Calculated properties

Within DFT-r2SCAN, Se segregated at the Σ5 (210)[001] symmetric tilt grain boundary in fcc Cu (area per solute atom of 0.86 nm²) (remark: not checked against measurements) is found to have a free-surface segregation energy from a substitutional site in bulk Cu (negative if bound) (solute at its most stable site on either fracture surface) of -2.89 eV.